W2GaGeSi2 (Aem2) by DFT-r2SCAN -> ΔH_f -0.1 eV atom⁻¹
AgScInO₃(OH) (No. 11) by DFT-r2SCAN -> ΔH_f -2.0 eV atom⁻¹
Sc₂AsP (No. 194) by DFT-r2SCAN -> ΔH_f -1.6 eV atom⁻¹
LuNb₃O₆ (No. 182) by DFT-r2SCAN -> ΔH_f -3.0 eV atom⁻¹
Ag2CdSnTe2Se2 (Fmm2) by r2SCANh -> ΔH_f -0.4 eV atom⁻¹
yttrium lithium fluoride (No. 230) by DFT-r2SCAN -> ΔH_f -3.9 eV atom⁻¹
NaBiSe₂ (No. 166) by r2SCAN+rVV10 -> ΔH_f -0.9 eV atom⁻¹
Zr₂AuC (No. 194) by DFT-r2SCAN -> ΔH_f -0.8 eV atom⁻¹
cobalt(II) iodate (No. 143) by r2SCAN+U -> ΔH_f -0.6 eV atom⁻¹; vs lab value: Co(IO3)2 (phase not stated): formation enthalpy = -520.2 kJ/mol (298.15 K)
Ni₃MoO₆ (No. 146) by r2SCAN+U -> ΔH_f -1.5 eV atom⁻¹
Ni6ZnGa5 (P-6m2) by DFT-r2SCAN -> ΔH_f -0.4 eV atom⁻¹
PbCd₇Be₈Te₁₆ (No. 81) by r2SCAN+rVV10 -> ΔH_f -0.4 eV atom⁻¹
Cu₈RuV₇O₃₂ (No. 35) by r2SCAN+U+rVV10 -> ΔH_f -1.4 eV atom⁻¹
TlCaReO₅ (No. 63) by DFT-r2SCAN -> ΔH_f -2.1 eV atom⁻¹
Ni₃Ta₇O₂₀ (No. 65) by DFT-r2SCAN -> ΔH_f -2.7 eV atom⁻¹
Ba₃MoO₆ (No. 1) by DFT-r2SCAN -> ΔH_f -2.8 eV atom⁻¹